Computed values

SnBiSbTe4 (space group #160)
functional: LDA
C33: 55.75 GPa
C44: 39.26 GPa
ν_VRH: 0.235

WO2F2 (space group #63), isolated sheet, 3-layer
functional: rev-vdW-DF2
cleavage energy: 0.28 J m⁻²

LaPd2Si2 (space group #139), (100) facet, 8.6 Å thin film
functional: PBE
surface formation energy: 1.31 J m⁻²

ScVB2 (space group #11), (010) facet, 4.6 Å thin film
functional: PBEsol
mean NN distance: 1.985 Å
vertical distance between the film's topmost and bottommost nuclei: 3.716 Å
minimum interatomic distance: 1.675 Å

rhombohedral Al4C3 (space group #166), neutral vacancy on the C sublattice (5-fold site), C-rich environment, 28 atoms per supercell
functional: LDA
energy of formation: 2.85 eV

Na4MgTe2BrCl (space group I4mm)
functional: PBE
remark: doubtful
average high-frequency dielectric constant: 4.784

spinel ZnGa2O4 (space group #227), neutral vacancy on the Ga sublattice, 28 atoms/cell
functional: PBEsol
mean radial shift ⟨Δr⟩ of the defect's first neighbours (negative if inward): 0.173 Å
maximum host-atom displacement: 0.189 Å

LiNiVO4 (space group #63), Cd substituting for Li, substitution level 1/4
functional: vdW-DF-C09
calculated widest band gap in the vicinity of the Fermi level: 0.649 eV
calculated energy separation between the highest filled and lowest empty states: 0.000 eV

WMo2S6 (space group #8)
functional: PBE+D3(BJ)
hole eff. mass (directional harmonic avg.): 0.748 m₀

coloradoite (HgTe), (110) facet, 11.5 Å thin film
functional: LDA
E_vac − E_CBM: 4.76 eV
experiment: HgTe (F-43m): electron affinity 5.5 eV

HfMoN2 (space group #187), (11-20) facet, 4.5 Å thin film
functional: BLYP
remark: doubtful: it includes the strain energy of another functional's geometry
surface formation energy: 1.17 J m⁻²

ScNbPTe2 (space group R3m)
functional: PBE+D3(BJ)
DOS within ~0.2 eV of EF: 0.686 states/eV per atom

Sn3S5Se (space group #156)
functional: LDA
calculated widest band gap in the vicinity of the Fermi level: 0.625 eV
calculated energy separation between the highest filled and lowest empty states: 0.625 eV

In2TeSe (space group #156), isolated sheet, 2-layer
functional: HSE06@PBE
calculated minimum direct energy gap: 1.392 eV

PbSnSSe (space group R3m)
functional: PET-OMat-S (machine-learned potential)
compression modulus: 37 GPa

InGaS2 (space group R3m), sheet, 2 layers
functional: PBEsol
calculated minimum direct energy gap: 1.464 eV